gas-phase reaction NbF5 → NbF4 + F
functional: a collision-limit estimate on ωB97M-V//PBE0-D3(BJ) with Lindemann falloff
remark: not checked against measurements
log₁₀ k_ub (s⁻¹), upper bound at T = 300 °C and p(N2) = 100 Pa: -28.5

gas-phase reaction Al(C2H5)2F → Al(C2H5)2 + F
functional: a collision-limit estimate on ωB97M(2)//PBE0-D3(BJ) with Lindemann falloff
remark: not checked against measurements
log₁₀ k_ub (s⁻¹), upper bound at T = 300 °C and p(N2) = 100 Pa: -43.8

gas-phase reaction NbBr4 → NbBr3 + Br
functional: a collision-limit estimate on ωB97M(2)//PBE0-D3(BJ) with Lindemann falloff
remark: not checked against measurements
log₁₀ k_ub (s⁻¹), upper bound at T = 300 °C and p(N2) = 100 Pa: -14.6

gas-phase reaction Ru(C6H6)(tmm) → Ru(C6H6) + tmm, tmm: trimethylenemethane
functional: a collision-limit estimate on r²SCAN-D4//PBE0-D3(BJ) with Lindemann falloff
remark: not checked against measurements; a species has a lower, rearranged form
log₁₀ k_ub (s⁻¹), upper bound at T = 300 °C and p(N2) = 100 Pa: -21.6

gas-phase reaction RuF3 → RuF2 + F
functional: a collision-limit estimate on r²SCAN-D4//PBE0-D3(BJ) with Lindemann falloff
remark: not checked against measurements; spin-orbit coupling is treated only roughly
log₁₀ k_ub (s⁻¹), upper bound at T = 300 °C and p(N2) = 100 Pa: -18.0

the gas-phase reaction Ru(Me-amd)2(CO)2 → RuH(Me-amd)(CO)2 + CH3NC(CH3)NCH2, Me-amd: N,N'-dimethylacetamidinate
functional: transition-state theory on PBE0-D3(BJ) with Lindemann falloff
remark: the same calculation in ωB97M-V missed its lab check on main-group rates; the saddle lies below the separated products; a bond opens before this saddle, over an unknown barrier
log₁₀ k_ub (s⁻¹), upper bound at T = 300 °C and p(N2) = 100 Pa: 1.0

gas-phase reaction CH3CH(CH3)CHC(CH3)CH3 → CH3C(CH3)CHC(CH3)CH3 + H
functional: a collision-limit estimate on r²SCAN-D4//PBE0-D3(BJ) with Lindemann falloff
remark: not checked against measurements
log₁₀ k_ub (s⁻¹), upper bound at T = 300 °C and p(N2) = 100 Pa: -12.3

gas-phase reaction Al(dmap)(CH3)2 → Al(dmap)(CH3) + CH3, dmap: 1-dimethylamino-2-propoxide
functional: a collision-limit estimate on r²SCAN-D4//PBE0-D3(BJ) with Lindemann falloff
remark: not checked against measurements
log₁₀ k_ub (s⁻¹), upper bound at T = 300 °C and p(N2) = 100 Pa: -12.2